First-principles data

Within MACE-MPA-0 (machine-learned potential), Fe₄KCsAs₄ (#65) (-0.75% uniaxial strain along [100]) is found to have an energy relative to the unstrained cell of 0.328 meV/atom and a uniaxial stress, positive in tension of -0.663 GPa.
Fe₅Mn (#10) (+1% biaxial strain in the (010) plane, other dimensions held) was studied in MEAM (force field), where its energy relative to the unstrained cell equals 2.815 meV/atom and its mean in-plane stress, positive in tension equals 3.731 GPa.
Ga₆N₅P (#8) (+1.5% uniaxial strain along [010]) was studied in DFT (PBEsol), where its energy relative to the unstrained cell equals 2.076 meV/atom and its uniaxial stress, positive in tension equals 3.500 GPa.
Within rigid-ion Morse (force field), SnGeO₄ (#65) (+3% uniaxial strain along [001], other dimensions held) is found to have an energy relative to the unstrained cell of 13.15 meV/atom and a uniaxial stress, positive in tension of 12.74 GPa.
Si₅C₃Ge₂ (#119) (-3% biaxial strain in the (001) plane) was studied in SevenNet-0 (machine-learned potential) (remark: doubtful: it relaxed to a cell whose proportions differ from the given one's by over 8%), where its energy relative to the unstrained cell equals 11.56 meV/atom and its mean in-plane stress, positive in tension equals -4.231 GPa.
VMoZn6 (P4/mmm) (+0.8% biaxial strain in the (100) plane) was studied in PET-MAD-S 1.6 (machine-learned potential), where its energy relative to the unstrained cell equals 1.081 meV/atom and its mean in-plane stress, positive in tension equals 1.567 GPa.
Within EAM (force field), bcc tungsten (+1.5% biaxial strain in the (110) plane, other dimensions held) is found to have an energy relative to the unstrained cell of 15.48 meV/atom and a mean in-plane stress, positive in tension of 10.64 GPa.
Within vdW-DF, GaInCu₂Se₄ (#82) (+1.5% uniaxial strain along [001]) is found to have an energy relative to the unstrained cell of 0.636 meV/atom and a uniaxial stress, positive in tension of 0.507 GPa.
HZO (#7) (+1% biaxial strain in the (010) plane) was studied in PET-OMat-S (machine-learned potential), where its energy relative to the unstrained cell equals 3.054 meV/atom and its mean in-plane stress, positive in tension equals 4.290 GPa.
Within DFT (PBEsol), MoW₂O₉ (#65) (-0.8% biaxial strain in the (001) plane) is found to have an energy relative to the unstrained cell of 3.115 meV/atom and a mean in-plane stress, positive in tension of -3.800 GPa.
PrCd₃ (#166) (-1% biaxial strain in the (0001) plane) was studied in PET-OMat-S (machine-learned potential), where its energy relative to the unstrained cell equals 1.329 meV/atom and its mean in-plane stress, positive in tension equals -0.848 GPa.
SnHfSr₂O₆ (#12) (+2% biaxial strain in the (001) plane, other dimensions held) was studied in MACE-MPA-0 (machine-learned potential), where its energy relative to the unstrained cell equals 11.36 meV/atom and its mean in-plane stress, positive in tension equals 6.358 GPa.